DFT results

Compound & Space group & Method & Remark & Formation enthalpy [eV per atom] \\
\hline
Nb8Si & I4/mmm, No. 139 & r2SCAN+SOC & - & -0.1 \\
Ni6FeCo5 & Immm, No. 71 & MACE-MPA-0 (machine-learned potential) & - & 0.1 \\
Hf2CoCu3Al2 & P3m1 & BLYP & doubtful: it includes the strain energy of another functional's geometry & -0.4 \\
Hf2Ti2NbN5 & R-3m, No. 166 & r2SCAN+SOC & doubtful: it includes the strain energy of another functional's geometry & -1.7 \\
Zn6Se4TeS & C222, No. 21 & SevenNet-l3i5 (machine-learned potential) & - & -0.7 \\
Hf4Pd5In & P4/mmm, No. 123 & SevenNet-l3i5 (machine-learned potential) & - & -0.6 \\
ReHfSe4 & Cmmm, No. 65 & PET-OMat-S (machine-learned potential) & - & -0.5 \\
CsGeO6Cl & P312, No. 149 & MACE-MPA-0 (machine-learned potential) & - & -0.6 \\
Nb3SbC & Cmcm & r2SCAN & - & -0.5 \\
CuSnSiP3 & Cm & PBEsol & - & -0.1 \\
MgZnO2 & Pna21 & MACE-MPA-0+D3(BJ) (machine-learned potential) & - & -2.2 \\
magnesium scandium selenide & P-42m, No. 111 & PET-OMat-S (machine-learned potential) & - & -1.4 \\